Calculations on the Nb_Hf-Si_Hf associate in monoclinic HfO₂ (space group No. 14) (charge -1, spin 1, about C1 symmetry, nucleus: Nb with 7 O at 2.10 to 2.31 Å, part of the defect and with the most spin) with HSE06 hybrid DFT (remark: transition-metal guests' couplings missed their lab check; much of the isotropic part may be the PAW potential's error; the PAW potential put a test molecule's isotropic part far off; the orbital term is left out, and may be large) yield a smallest-magnitude principal value of the ⁹³Nb hyperfine tensor of -196 MHz, a ⁹³Nb principal hyperfine coupling constant of intermediate magnitude of -236 MHz, a principal component of A(⁹³Nb) with the largest absolute value of -283 MHz and a core spin-polarization correction to the Fermi-contact hyperfine parameter a_iso of ⁹³Nb of -42.7 MHz.
Calculations on the point defect Nb_Si in zincblende Si₀.₅Ge₀.₅ (an ordered alloy, charge 0, spin 1/2, about D2d symmetry, nucleus: Nb with 4 Ge at 2.54 Å, part of the defect and with the most spin) with HSE06 hybrid DFT (remark: transition-metal guests' couplings missed their lab check; much of the isotropic part may be the PAW potential's error; the PAW potential put a test molecule's isotropic part far off; the orbital term is left out, and may be large) yield a smallest-magnitude principal value of the ⁹³Nb hyperfine tensor of 21.7 MHz, a ⁹³Nb principal hyperfine coupling constant of intermediate magnitude of 21.7 MHz, a principal component of A(⁹³Nb) with the largest absolute value of -185 MHz and a core spin-polarization correction to the Fermi-contact hyperfine parameter a_iso of ⁹³Nb of -37.3 MHz.